{"formula": "gas-phase protolysis Ti(CH3)2Cp2 + N2H4 → Ti(NH2NH)(CH3)2Cp + CpH", "xc": "PW6B95-D3(BJ)//ωB97X-D3(BJ)", "remark": "the same calculation in ωB97M-V missed its lab check on activation energies", "activation enthalpy at 298 K (from separated reactants, singlet path) [kJ/mol]": 99.0}
{"formula": "the gas-phase protolysis Mo(CH2CHCH2)4 + N2H4 → Mo(CH2CHCH2)3(NH2NH) + CH3CHCH2", "xc": "PBE0-D3(BJ)//ωB97X-D3(BJ)", "remark": "the same calculation in ωB97M-V missed its lab check on activation energies", "activation enthalpy at 298 K (from separated reactants, singlet path) [kJ/mol]": 80.4}
{"formula": "the gas-phase ligand exchange SiH(CH3)2(N(CH3)2) + SiH4 → SiH2(CH3)(N(CH3)2) + SiH3CH3", "xc": "r2SCAN-D4//ωB97X-D3(BJ)", "remark": "not checked against measurements", "activation enthalpy at 298 K (from separated reactants, singlet path) [kJ/mol]": 243.9}
{"formula": "the gas-phase protolysis Rh(cod)Cp + PH3 → Rh(PH2)(cod) + CpH", "case": "cod: 1,5-cyclooctadiene", "xc": "r2SCAN-D4//ωB97X-D3(BJ)", "remark": "the same calculation in ωB97M-V missed its lab check on activation energies; the saddle lies below the separated products", "activation enthalpy at 298 K (from separated reactants, singlet path) [kJ/mol]": 82.7}